First-principles data

According to r2SCAN, tetragonal Co<sub>4</sub>Sr<sub>10</sub>N<sub>9</sub> in P4/n, tetragonal has a bulk modulus of 55 GPa.

According to r2SCAN, CrZr2O4(AsO4)2 in Pbcn has a formation energy of -2.29 eV/atom.

At the r2SCAN level, tetragonal ZnCd<sub>2</sub>MgTe<sub>4</sub> in P-4m2, tetragonal shows a density of 5.17 g/cm³, an energy above competing phases of 10 meV/atom and a cohesive energy of 2.48 eV/atom.

At the r2SCAN level, the (10-14) surface of rhombohedral Re<sub>3</sub>TaZr<sub>2</sub> in R-3m, rhombohedral shows a surface energy of 3.01 J/m2.

According to r2SCAN, tetragonal CuNiCsAs<sub>2</sub> in P4/nmm, tetragonal has a magnetic moment of 0.00 μB/atom.

At the r2SCAN level, the (71-1) surface of monoclinic AlPt<sub>5</sub>Zr in C2/m, monoclinic shows a work function of 5.06 eV.

According to r²SCAN+U+rVV10, tetragonal InCu<sub>2</sub>O<sub>4</sub> in I4<sub>1</sub>/a, tetragonal has a largest atomic moment of 0.63 μB and a magnetisation of 0.00 T.

At the r2SCAN level, monoclinic Bi<sub>3</sub>LiO<sub>8</sub> in P2, monoclinic shows a calculated least direct gap of 0.42 eV.

At the r2SCAN level, orthorhombic PtSc<sub>2</sub>Ge<sub>6</sub> in Cmmm, orthorhombic shows a formation energy of -0.47 eV/atom.

At the r2SCAN level, Cu2In2Se3S in C2 shows a volume of 23.7 Å³/atom.

According to r2SCAN, hexagonal SnPt<sub>2</sub>Y in P6<sub>3</sub>/mmc, hexagonal has a shear modulus of 54 GPa and a Young's modulus of 144 GPa.

At the HSE06 with spin-orbit coupling where it matters, averaged at 300 K, over all directions level, monoclinic As<sub>2</sub>Se<sub>3</sub> in P2<sub>1</sub>/c, monoclinic (carriers: holes) shows a mean hole mass in HSE06 of 0.57 mₑ.

According to HSE06, cubic RuSr<sub>2</sub>H<sub>6</sub> in Fm-3m, cubic has a calculated band gap of 3.64 eV.

According to r2SCAN, monoclinic Mg<sub>3</sub>NaSbO<sub>6</sub> in C2, monoclinic has a magnetic moment of 0.00 μB/atom.

At the r²SCAN+rVV10 level, monoclinic KGe<sub>5</sub>P<sub>7</sub> in P2/m, monoclinic shows a density of 3.53 g/cm³, an energy above competing phases of 40 meV/atom and a cohesive energy of 3.65 eV/atom.

At the r2SCAN level, In2SnO5 in Pnma shows a shear modulus of 64 GPa and a Young's modulus of 173 GPa.

At the r²SCAN+rVV10 level, tetragonal ordered Cs<sub>0.5</sub>Na<sub>0.5</sub>Si in I4<sub>1</sub>/acd, tetragonal shows a magnetic moment of 0.00 μB/atom.

According to r²SCANh, Cu14MgHg6In13BS35 in P1 has a formation energy of -0.60 eV/atom.

At the r2SCAN level, tetragonal BeZn<sub>5</sub>Cl<sub>4</sub> in I-4, tetragonal shows a formation energy of -0.53 eV/atom.

According to a learned potential, on a structure that the potential relaxed and DFT didn't, monoclinic Zr<sub>7</sub>Y<sub>2</sub>P<sub>10</sub> in C2/m, monoclinic has a volume by a learned potential, on a structure that it relaxed and DFT didn't of 19.75 Å³ per atom, a formation energy by a learned potential, on a structure that it relaxed and DFT didn't of -1.436 eV per atom and an energy above rivals by a learned potential, on a structure that it relaxed and DFT didn't of 91 meV per atom.

According to r2SCAN, the (0001) surface of rhombohedral Bi<sub>6</sub>Au<sub>7</sub>CoSb<sub>10</sub> in R-3, rhombohedral (spin-unpolarized) has a surface energy of 0.61 J/m2.

According to r2SCAN, triclinic Sn<sub>3</sub>TiGe<sub>4</sub>O<sub>12</sub> in P-1, triclinic has a shear modulus of 25 GPa and a Young's modulus of 61 GPa.

According to r²SCAN+rVV10, V14SiCH3Se28 in #143 has a formation energy of -0.76 eV/atom.

At the r2SCAN level, the (010) surface of orthorhombic WBaKN<sub>3</sub> in Cmce, orthorhombic shows an ionization potential of 2.94 eV.

According to r2SCAN, Dy3O4I in P4/mmm has a volume of 17.9 Å³/atom.

At the NEVPT2 level, hexagonal CrMgO<sub>4</sub> in P6<sub>3</sub>mc, hexagonal shows an energy of Ni²⁺'s ³T2 band of 1.04 eV, an energy of Ni²⁺'s ³T1(F) band of 1.77 eV and an energy of Ni²⁺'s ³T1(P) band of 3.37 eV.

At the r2SCAN level, La8O10F3 in R-3m shows a magnetic moment of 0.00 μB/atom.

At the HSE06 level, tetragonal Ti<sub>2</sub>Sc<sub>2</sub>LiN<sub>5</sub> in P4<sub>1</sub>, tetragonal shows a calculated least direct gap of 1.85 eV and a density of 4.29 g/cm³.

According to r2SCAN, WPt4 in I4/m has a volume of 15.2 Å³/atom.

According to r2SCAN, tetragonal AlMo<sub>2</sub>B<sub>2</sub> in I-4m2, tetragonal has a volume of 11.1 Å³/atom.

According to RPBE, the (0001) surface of hexagonal CuLi<sub>2</sub>P in P6<sub>3</sub>/mmc, hexagonal (slab: large) has an adsorption energy of H by RPBE of 0.57 eV, an adsorption energy of CO by RPBE of -0.27 eV and an adsorption energy of H less that of CO by RPBE of 0.84 eV.

At the r2SCAN level, a neutral B vacancy in Nd6Y6B5I49 in C2 (B-rich) shows a formation energy of 0.56 eV.